Calculated properties

* bare Ir(111) surface, Ga atom (bonded to 3 Cl, and to Ir of the surface) of intact adsorbed GaCl3, surface coverage 0.98 nm⁻²: r²SCAN on r²SCAN+rVV10 geometries (remark: at best metastable, as a reacted form is lower) ground-state q_Bader(Ga) 1.29 e, final-state partial charge on Ga from Bader analysis, including the charge of the core hole 1.37 e, Bader electrons gained by the adsorbate upon core-hole creation (overestimates the charge transfer) 0.85
* beta-gallium oxide, Sr substitutional on Ga (Sr_{Ga}), q = -1, 6-fold coordinated Ga site, host Ga–O bond lengths 1.94–2.07 Å: r2SCAN meta-GGA mean Bader charge on the 2 Ga atoms in the higher-valued of 2 groups at 3.3 Å from the defect centre 1.99 e, net Bader charge of one gallium atom located 3.4 Å from the centre of the defect 1.91 e
* wurtzite gallium nitride (P6₃mc, No. 186), P–vacancy complex (P_{N}–Va_{N}), charge +1, atom: Ga with 2 N at 1.95 to 1.96 Å and 1 P at 2.22 Å, 1.7 Å from the defect: r2SCAN meta-GGA Ga Bader charge q (ground state) 0.92 e, change in Ga Bader charge relative to the perfect crystal -0.69 e
* IGZO (P2/m, No. 10), Zn-on-Ga antisite defect (Zn_{Ga}), Ga and Zn ordered in rows, charge -1, atom: Ga with 5 O at 1.86 to 2.02 Å, 3.1 Å from the defect: r2SCAN meta-GGA Ga Bader charge q (ground state) 1.93 e, change in Ga Bader charge relative to the perfect crystal 0.00 e
* zinc blende gallium arsenide, O–Si complex (O_{As}–Si_{Ga}), charge state +2: r2SCAN meta-GGA net Bader charge of one gallium atom located 2.6 Å from the centre of the defect 0.93 e, average net Bader charge of 2 arsenic atoms at a distance of 2.8 Å from the defect centre -0.78 e, net Bader charge of one arsenic atom located 3.0 Å from the centre of the defect -0.72 e, average net Bader charge of 2 gallium atoms at a distance of 3.8 Å from the defect centre 0.65 e, average net Bader charge of 2 gallium atoms at a distance of 3.9 Å from the defect centre 0.67 e, average net Bader charge of 2 arsenic atoms at a distance of 3.9 Å from the defect centre -0.66 e
* an extra Ga atom in amorphous WN, relaxed from the largest voids, mean over sites: r2SCAN meta-GGA (remark: a learned potential made the glass) Bader effective charge of Ga at its stable site, positive for electron loss 0.92 e, volume assigned to gallium at rest by Bader partitioning of the charge density 11.4 Å^3, magnetic moment of Ga at rest (not at a saddle point) 0.0 μB, equilibrium distance between Ga and the closest atom 2.01 Å
* hydroxylated α-Al₂O₃(0001) surface with 15.3 bridging OH groups per nm², Ga atom (bonded to 3 C, and to O of the surface) of intact adsorbed GaMe3, surface coverage 0.73 nm⁻²: r²SCAN on r²SCAN+rVV10 geometries ground-state q_Bader(Ga) 1.35 e, final-state partial charge on Ga from Bader analysis, including the charge of the core hole 1.62 e, Bader electrons gained by the adsorbate upon core-hole creation (overestimates the charge transfer) 0.15
* bare Si(100) in the p(2×2) buckled-dimer reconstruction, Ga atom (bonded to 3 Cl, and to Si of the surface) of intact adsorbed GaCl3, surface coverage 0.85 nm⁻²: r²SCAN on r²SCAN+rVV10 geometries (remark: partly dissociated, with a bond stretched by over 18%; at best metastable, as a reacted form is lower; less sure, as electrons probably drifted into a level that the hole pulls down) final-state partial charge on Ga from Bader analysis, including the charge of the core hole 1.00 e, Bader electrons gained by the adsorbate upon core-hole creation (overestimates the charge transfer) 0.70
* CuAu-I ordered InGaAs₂, vacant As site (Va_{As}), In and Ga in alternate (001) planes (the real alloy is mostly random), charge +1, atom: Ga with 3 As at 2.40 to 2.41 Å, 3.0 Å from the defect: r2SCAN meta-GGA (remark: the vacancy's electrons may be shared out unevenly) Ga Bader charge q (ground state) 0.61 e, change in Ga Bader charge relative to the perfect crystal -0.07 e
* β-Si₃N₄ (0001) facet functionalized with NH₂ at 6.0/nm² and NH at 6.0/nm², Ga atom (in C2H6Ga; bonded to 2 C, and to N of the surface) of the adsorbed product of the step N-H* + GaMe3 → N-GaMe2* + CH4, surface coverage 0.67 nm⁻²: r²SCAN on r²SCAN+rVV10 geometries (remark: the product may have lower forms) ground-state q_Bader(Ga) 1.35 e, final-state partial charge on Ga from Bader analysis, including the charge of the core hole 1.59 e, Bader electrons gained by the adsorbate upon core-hole creation (overestimates the charge transfer) 0.32
* silicon carbide (F-43m, No. 216), substitutional Ga solute on the Si site at a coherent (111) twin boundary, rotation twin, q = -1: r2SCAN meta-GGA Q_Bader(Ga), site nearest the fault plane 1.31 e, d_min(Ga–X) at the site nearest the fault plane, X = any neighboring atom 1.997 Å, Q_Bader(Ga), far from the fault 1.31 e, shortest bond length of Ga in the bulk-like region away from the fault 1.996 Å
* indium arsenide (F-43m, No. 216), substitutional Ga on the In sublattice at an anti-phase boundary on (110), after a lateral shift from the ideal structure, charge state 0: r2SCAN meta-GGA Q_Bader(Ga), site nearest the fault plane 0.51 e, d_min(Ga–X) at the site nearest the fault plane, X = any neighboring atom 2.49 Å, Q_Bader(Ga), far from the fault 0.77 e, shortest bond length of Ga in the bulk-like region away from the fault 2.497 Å, relaxation volume at a bulk-like site far from the fault plane -12.7 Å^3
* germanium (Fd-3m, No. 227), substitutional Ga solute on the Ge site at a coherent (111) twin boundary, charge state -1: r²SCAN (VASP) Q_Bader(Ga), site nearest the fault plane 0.3 e, d_min(Ga–Ge) at the site closest to the fault plane 2.431 Å, off-center displacement of Ga at the site closest to the fault plane 0.00 Å, Q_Bader(Ga), far from the fault 0.3 e, d_min(Ga–Ge) far from the fault 2.429 Å, off-center displacement of Ga far from the fault 0.00 Å
* cubic gallium phosphide, O substitutional on P (O_{P}), charge -1, atom: Ga with 1 O at 2.07 Å, 2 P at 2.47 Å and 1 Ga at 2.65 Å, 2.1 Å from the defect: r2SCAN meta-GGA Ga Bader charge q (ground state) 0.83 e, change in Ga Bader charge relative to the perfect crystal 0.03 e
* an extra Ga atom in amorphous SiO2, charge +1, mean over cells: r2SCAN meta-GGA (remark: a learned potential made the glass) Bader charge of gallium (Ga) at the saddle point of the diffusion hop 0.87 e, saddle-point net spin moment for migration 0 μB, distance from Ga to its nearest atom at the transition state of migration 2.32 Å, network deformation energy of the glass in the activated state of the diffusion hop 0.48 eV